Computed values

Calculations on Ba2Cu2S3(110) [C2/m] with r2SCAN yield a surface energy of 0.44 J/m2.

With r2SCAN, we obtain for Ag5Al3(201) [C2/m] a surface energy of 0.87 J/m2.

With r2SCAN, we obtain for TiNiSi-type YPdAl(100) a surface energy of 1.52 J/m2.

Calculations on Sc3MgRu4(411) [Im-3m] with r2SCAN yield a surface energy of 1.65 J/m2.

With r2SCAN+rVV10, we obtain for AgCdInS3(112) [Cm] a surface energy of 0.58 J/m2.

Calculations on Sr2Rh7P6(001) [P-421m] with r2SCAN yield a surface energy of 1.17 J/m2.

With r2SCAN, we obtain for Cu6ZnFe2Ge3S12(106) [I-4] (remark: may be polar) a surface energy of 0.61 J/m2.

Calculations on SrZnCl4(001) [I41/a] with r2SCAN yield a surface energy of 0.25 J/m2.

Calculations on ordered InAs0.25P0.75(124) [Amm2] with r2SCAN+rVV10 yield a surface energy of 0.80 J/m2.

Calculations on CdAlAsS(11-20) [R3m] with r2SCAN yield a surface energy of 0.62 J/m2.

Calculations on CdSiBi2(100) [I-42d] with r2SCAN+rVV10 yield a surface energy of 0.53 J/m2.

With r2SCAN, we obtain for WGeAs(20-1) [C2/m] a surface energy of 1.10 J/m2.